half-Heusler PtSnZr (110) by DFT-r2SCAN (remark: on (110), next to Zr) => DFT-r2SCAN reaction barrier for H₂ dissociation from the adsorbed molecular precursor 0.04 eV, energy of the H₂ dissociation transition state with the r2SCAN functional -0.55 eV
YNiGe2 in Cmcm, (131) surface by DFT-r2SCAN (remark: on (131), next to Ni) => DFT-r2SCAN reaction barrier for H₂ dissociation from the adsorbed molecular precursor 0.26 eV, energy of the H₂ dissociation transition state with the r2SCAN functional -0.14 eV
La₃OSi₂ (110) in C2/c, monoclinic by DFT-r2SCAN (remark: on (110), next to La and Si) => DFT-r2SCAN reaction barrier for H₂ dissociation from the adsorbed molecular precursor 0.07 eV, r²SCAN co-adsorption energy of adjacent H₂ fragments -0.39 eV, energy of the H₂ dissociation transition state with the r2SCAN functional -0.07 eV
La6GeTe7 in P21, (102) surface by DFT-r2SCAN (remark: on (102), next to La) => DFT-r2SCAN reaction barrier for H₂ dissociation from the adsorbed molecular precursor 0.05 eV, energy of the H₂ dissociation transition state with the r2SCAN functional -0.11 eV
O₄Sr₂Ta (001) in I4/mmm, tetragonal by DFT-r2SCAN (remark: on (001), next to Sr) => DFT-r2SCAN reaction barrier for H₂ dissociation from the adsorbed molecular precursor 0.67 eV, r2SCAN E_act for surface dissociation of H₂ (gas-phase initial state) 0.61 eV, r²SCAN co-adsorption energy of adjacent H₂ fragments -1.08 eV, energy of the H₂ dissociation transition state with the r2SCAN functional 0.61 eV
Y2NiBi2 in R3m, (01-18) surface by DFT-r2SCAN (remark: on the second side of (01−18), next to Ni) => DFT-r2SCAN reaction barrier for H₂ dissociation from the adsorbed molecular precursor 0.00 eV, energy of the H₂ dissociation transition state with the r2SCAN functional -0.79 eV
NiCu4Zn in C2, (001) surface by DFT-r2SCAN (remark: on (001), nearest to Ni) => DFT-r2SCAN reaction barrier for H₂ dissociation from the adsorbed molecular precursor 0.13 eV, energy of the H₂ dissociation transition state with the r2SCAN functional -0.31 eV, r²SCAN co-adsorption energy of adjacent H₂ fragments -0.69 eV
Mg₅N₈Ta₃ (011̄2) in R3̄m, rhombohedral by DFT-r2SCAN (remark: on the Mg3TaN4 side of (01−12), next to N and Ta) => DFT-r2SCAN reaction barrier for H₂ dissociation from the adsorbed molecular precursor 0.37 eV, r2SCAN E_act for surface dissociation of H₂ (gas-phase initial state) 0.3 eV, energy of the H₂ dissociation transition state with the r2SCAN functional 0.30 eV